DFT results

Q: What does r²SCAN give for a neutral As vacancy (V<sub>As</sub>) in NiCa<sub>6</sub>As<sub>2</sub> (No. 189) (supercell size: 27 atoms)?
A: The mean outward relaxation of the nearest neighbours around the defect is 0.089 Å and the maximum host-atom displacement is 0.175 Å.

Q: What does r²SCAN give for a neutral N vacancy (V<sub>N</sub>) (next to 6 Zr) in Ti<sub>3</sub>Zr<sub>4</sub>N<sub>7</sub> (No. 2) (supercell size: 28 atoms)?
A: The mean outward relaxation of the nearest neighbours around the defect is 0.031 Å and the maximum host-atom displacement is 0.035 Å.

Q: What does r²SCAN give for a neutral Mg vacancy (V<sub>Mg</sub>) (next to 3 Ag, 1 Mg and 12 Zn) in Zn<sub>8</sub>AgMg<sub>3</sub> (No. 156) (supercell size: 36 atoms)?
A: The mean outward relaxation of the nearest neighbours around the defect is -0.027 Å and the maximum host-atom displacement is 0.111 Å.

Q: What does r²SCAN give for a neutral Y vacancy (V<sub>Y</sub>) (site 3 of 3) in yttrium sesquiselenide (No. 12) (supercell size: 30 atoms)?
A: The mean outward relaxation of the nearest neighbours around the defect is -0.180 Å and the maximum host-atom displacement is 1.252 Å.

Q: What does r2SCAN+rVV10 give for a neutral Se vacancy (site 3 of 3) in NbW3S2Se6 (Imm2) (24-atom cell)?
A: The mean outward relaxation of the nearest neighbours around the defect is -0.068 Å and the maximum host-atom displacement is 0.102 Å.

Task: estimate the r²SCAN result for a neutral Rh vacancy (14-fold site) in LaRh6In5 (Cmmm) (36-atom cell).
Answer: mean outward relaxation of the nearest neighbours around the defect -0.017 Å and maximum host-atom displacement 0.141 Å

Q: What does r²SCAN give for a neutral Se vacancy (site 1 of 4) in KLaGeSe4 (P21) (28-atom cell)?
A: The mean outward relaxation of the nearest neighbours around the defect is -0.502 Å and the maximum host-atom displacement is 0.534 Å.

Task: estimate the r²SCAN result for a neutral Co vacancy (6-fold site) in Co5NiS8 (I-4m2) (28-atom cell).
Answer: mean outward relaxation of the nearest neighbours around the defect 0.071 Å and maximum host-atom displacement 0.128 Å

Q: What does r2SCAN+D3(BJ) give for a neutral Se vacancy (V<sub>Se</sub>) in α-Bi<sub>2</sub>SeO<sub>5</sub> (supercell size: 32 atoms)?
A: The mean outward relaxation of the nearest neighbours around the defect is 0.517 Å and the maximum host-atom displacement is 1.169 Å.

Q: What does r²SCAN give for neutral Au on the Pd site (Au<sub>Pd</sub>) (site 4 of 5) in Au<sub>3</sub>Pd<sub>12</sub>Mo (No. 123) (supercell size: 32 atoms)?
A: The mean outward relaxation of the nearest neighbours around the defect is 0.022 Å and the maximum host-atom displacement is 0.068 Å.

Task: estimate the r²SCAN result for a neutral Pt vacancy (V<sub>Pt</sub>) (next to 3 Ag and 9 Pt) in AgPt<sub>4</sub> (No. 166) (supercell size: 35 atoms).
Answer: mean outward relaxation of the nearest neighbours around the defect -0.051 Å and maximum host-atom displacement 0.088 Å

Q: What does r²SCAN give for neutral Au on the Al site (Au<sub>Al</sub>) in Al<sub>4</sub>Au<sub>8</sub>Y (No. 2) (supercell size: 26 atoms)?
A: The mean outward relaxation of the nearest neighbours around the defect is 0.069 Å and the maximum host-atom displacement is 0.147 Å.